formula, symmetry, method, result
rhombohedral AlZn, R-3m, r2SCAN, Zn 3d orbital occupancy per atom 9.9; occupied Zn 3d band center relative to the Fermi level -8.00 eV; Al 3p orbital occupancy per atom 2.6; occupied Al 3p band center relative to the Fermi level -4.59 eV
tetragonal Ga4Pt4Ba, P42/nmc, r2SCAN, Ba 5p orbital occupancy per atom 5.9; occupied Ba 5p band center relative to the Fermi level -13.44 eV; Pt 5d orbital occupancy per atom 9.1; occupied Pt 5d band center relative to the Fermi level -3.35 eV; Ga 4s orbital occupancy per atom 1.2; occupied Ga 4s band center relative to the Fermi level -6.74 eV
trigonal La6Ge2RuS14, P3, r2SCAN, Ru 4d orbital occupancy per atom 7.0; mean energy of the filled ruthenium 4d states measured from the valence band edge -1.45 eV; S 3p orbital occupancy per atom 4.6; mean energy of the filled sulfur 3p states measured from the valence band edge -2.95 eV
SrZn2Al5, Immm, r2SCAN, Zn 3d orbital occupancy per atom 9.9; occupied Zn 3d band center relative to the Fermi level -8.34 eV; Al 3p orbital occupancy per atom 2.5; occupied Al 3p band center relative to the Fermi level -3.92 eV
monoclinic WLa2O6, P21/c, r2SCAN, O 2p orbital occupancy per atom 4.8; mean energy of the filled oxygen 2p states measured from the valence band edge -1.89 eV
hexagonal Co6ZrAs4, P-6m2, r2SCAN, Zr 4d orbital occupancy per atom 3.1; occupied Zr 4d band center relative to the Fermi level -3.39 eV; Co 3d orbital occupancy per atom 7.9; occupied Co 3d band center relative to the Fermi level -2.27 eV; As 4s orbital occupancy per atom 1.6; occupied As 4s band center relative to the Fermi level -12.83 eV
monoclinic C6H4Br2ClN, P21/c, r²SCAN+rVV10, C 2p orbital occupancy per atom 2.6; mean energy of the filled carbon 2p states measured from the valence band edge -5.55 eV; H 1s orbital occupancy per atom 0.6; mean energy of the filled hydrogen 1s states measured from the valence band edge -7.07 eV; N 2p orbital occupancy per atom 4.1; mean energy of the filled nitrogen 2p states measured from the valence band edge -5.86 eV
rhombohedral ZnAg6, R-3m, r2SCAN, Ag 4d orbital occupancy per atom 9.9; occupied Ag 4d band center relative to the Fermi level -4.87 eV; Zn 3d orbital occupancy per atom 10; occupied Zn 3d band center relative to the Fermi level -7.66 eV